[DFT-r2SCAN] cobalt platinum silicide CoPtSi4 (R-3m): theoretical energy gap = 0.00 eV
[DFT-PBEsol] samarium nickel silicide SmNi2Si3 (P6/mmm): volume per atom = 14.2 A^3/atom
[DFT-PBE] TaWMoP3 (Cm), -3% biaxial strain in the (100) plane: volume per atom = 14.4 A^3/atom
[DFT-PBE] ordered Mg0.5Cd0.5Co2O4 (F-43m), (110) plane strained biaxially by +1.5%: theoretical Eg (direct) = 0.557 eV
[optB88-vdW] PtSn3S5Se3 (Pm): electron band mass = 0.54 m0
[DFT-PBEsol] HfSi4C5 (I-4): volume per atom = 11.3 A^3/atom
[DFT-r2SCAN] Nb8CN7 (C2/m), +1% uniaxial strain along [100], other dimensions held: mean distance to the closest neighbouring atom = 2.210 Å, min. Nb–1NN distance = 2.205 Å, longest Nb bond length in the first coordination shell = 2.232 Å
[DFT-PBE] CsH2SbO4 (P2_1), (001) plane strained biaxially by -0.75%: E_strained − E_unstrained = 0.345 meV/atom, mean in-plane normal stress in the tension-positive convention = -0.248 GPa
[WC] Co3NiSi4 (R3), -1% biaxial strain in the (0001) plane: density of states within about 0.2 eV of the Fermi energy = 0.393 states/eV per atom
[DFT-PBEsol] zinc-blende GaP (F-43m): heat of formation = -0.41 eV per atom [measured: formation enthalpy -102 kJ/mol (cubic)]
[DFT-r2SCAN] beta-Bi2O3: total energy with respect to the P21/c structure = 10.82 meV/atom
[RPBE] Cr2CoGa (Fm-3m), at 6 GPa: net spin moment = 1.45 μ_B/atom
[DFT-PBE] GeS2 (Pa-3), cell parameters taken from SnS2: density of states within about 0.4 eV of the Fermi energy = 0.739 states/eV per atom
[DFT-PBEsol] TaNb2N3 (P2/m): heat of formation = -1.14 eV per atom
[vdW-DF-cx] intermetallic LiPt6Pd (P4/mmm) (remark: doubtful: it includes the strain energy of another functional's geometry): heat of formation = -0.19 eV per atom
[SevenNet-l3i5 (machine-learned potential)] niobium rhenium boride NbReB4 (P-6m2): volume per atom = 9.5 A^3/atom